## a-HfO2 with 6.7 F/nm², reaction [C4H9S]* + Ru(tmm)(CO)3 → [C4H9S]Ru(tmm)(CO)2* + CO (Ru(tmm)(CO)3 = tricarbonyl(trimethylenemethane)ruthenium) at a full inhibitor layer of butanethiol (bound by BuSH + F* → C4H9S* + HF; 4.2 per nm²), less one molecule per cell,, surface cell area 1.19 nm²
HSE06-D3(BJ)//r²SCAN+rVV10 results
remark: not checked against measurements; an unconfirmed saddle; one patch of a glass that a learned potential made; the slab has a lower form
ΔE_TS (vs. separated reactants): 1.23 eV
activation energy E_a referenced to the adsorbed state: 2.00 eV